A surface Ti atom (bonded to 5 N, and to O of the adsorbate; 0.1 Å below the adsorbate-free surface's top heavy atom) beside intact adsorbed acetic acid on TiN(100) (clean surface) (at a coverage of 0.86/nm²) was studied in r2SCAN+rVV10, where its shortest Ti-N bond distance equals 2.09 Å, its maximum Ti–N bond length equals 2.17 Å and its surface–adsorbate Ti–O bond length equals 2.18 Å.